We ran r²SCAN on Ti3Pt5 on SiGe(110) and found that its interface energy is 0.39 J/m². When Pt3Re on amorphous Al2O3 is calculated with r2SCAN with HSE06 band edges (remark: a learned potential made the glass; doubtful), the hole barrier is 3.111 eV.